Crystal & Case & Functional & Remark & Mean energy over all O sites relative to the most stable form found, charge +1 [eV] & Root-mean-square deviation of the site energy from its mean over all O sites, q = +1 [eV] \\
\hline
interstitial H in non-crystalline In-Ge oxide of metal ratio In:Ge = 5:1 & 155-atom sample no. 2 & r2SCAN & a learned potential made the glass; not checked against measurements & 1.15 & 0.48 \\